Simulation summary

[HSE06] BaNaSF in P4/nmm: volume = 23 Å³ per atom